Simulation summary

β-Si3N4, Ta on the Si site (Ta_Si), net magnetization 1 μB (q = -2), 0 μB (q = -3) / HSE06 (remark: one vibration describes it poorly; such values missed their lab check) / S_HR in charge state -2, from the geometry of charge state -3: 32 / accepting-mode phonon energy ħΩ for charge state -2, along the -2/-3 configuration coordinate: 47 meV / S_HR in charge state -3, from the geometry of charge state -2: 30 / accepting-mode phonon energy ħΩ for charge state -3, along the -2/-3 configuration coordinate: 40 meV / emission linewidth at 0 K for hole capture by the -3 charge state: 0.43 eV
monoclinic ZrO2 (P21/c), Ca on Zr's site, net spin 0 μB at charge 0 and 1 μB at charge -1 / HISS (remark: one charge is never the lowest (negative U); one vibration describes it poorly; from an extrapolated curve; such values missed their lab check) / S_HR in charge state 0, from the geometry of charge state -1: 43
HfSiO4 (I41/amd), vacancy of Si, net spin 4 μB at charge +2 and 3 μB at charge +1, in a metastable form at charge +1 / r2SCAN (remark: the same atoms are lower as another defect; one vibration describes it poorly; from an extrapolated curve; such values missed their lab check) / S_HR in charge state +2, from the geometry of charge state +1: 41
α-quartz SiO2, B-vacancy pair (B_Si–V_O), spin state with total moment 0 μB for defect charge +1 and 1 μB for defect charge 0, metastable form of the defect at charge 0 / HISS (remark: one vibration describes it poorly; such values missed their lab check) / S_HR in charge state +1, from the geometry of charge state 0: 88 / accepting-mode phonon energy ħΩ for charge state +1, along the +1/0 configuration coordinate: 33 meV / accepting-mode phonon energy ħΩ for charge state 0, along the +1/0 configuration coordinate: 17 meV / emission linewidth at 0 K for hole capture by the 0 charge state: 0.54 eV
InGaZnO4 (P2/m), Se on the O site (Se_O), ordered cations, at the O site with nearest neighbours 2 Ga + 2 Zn (d_avg = 2.03 Å), spin moment 0 μB in the +2 charge state and 1 μB in the +1 charge state / r2SCAN (remark: one charge is never the lowest (negative U); one vibration describes it poorly; from an extrapolated curve; such values missed their lab check) / S_HR in charge state +2, from the geometry of charge state +1: 31 / S_HR in charge state +1, from the geometry of charge state +2: 110
β-Ga2O3 (C2/m), C interstitial (C_i), spin state with total moment 1 μB for defect charge +3 and 0 μB for defect charge +2, metastable form of the defect at charge +3 / r2SCAN (remark: one charge is never the lowest (negative U); one vibration describes it poorly; from an extrapolated curve; such values missed their lab check) / S_HR in charge state +3, from the geometry of charge state +2: 41
monoclinic HfO2 (P21/c), N on O's site next to interstitial H, on the O site with 3 Hf neighbours at a mean 2.08 Å, net spin 0 μB at charge +2 and 1 μB at charge +1 / HISS (remark: a lower electronic state was found; one charge is never the lowest (negative U); one vibration describes it poorly; such values missed their lab check) / S_HR in charge state +2, from the geometry of charge state +1: 43 / accepting-mode phonon energy ħΩ for charge state +2, along the +2/+1 configuration coordinate: 84 meV / S_HR in charge state +1, from the geometry of charge state +2: 110 / accepting-mode phonon energy ħΩ for charge state +1, along the +2/+1 configuration coordinate: 34 meV
4H-SiC (P63mc), interstitial Co, net spin 2 μB at charge +1 and 1 μB at charge 0, in a metastable form at charge 0 / r2SCAN (remark: one charge is never the lowest (negative U); one vibration describes it poorly; from an extrapolated curve; such values missed their lab check) / S_HR in charge state 0, from the geometry of charge state +1: 41